Simulation summary

crystal, system, theory, average Bader charge of Ba [e], average Bader charge of Hf [e], average Bader charge of Zr [e], average Bader charge of O [e]
Hf0.5Zr0.5O2:Ba (6.25 cat%) in the monoclinic P21/c phase with compensating V_O on 3.12% of sites, "in-plane lattice fixed to the polar phase's (111) plane at 0% biaxial strain, most stable orientation of this phase, one Hf15Zr15Ba2O62 special quasirandom structure", r2SCAN+rVV10, 1.55, 2.72, 2.67, -1.35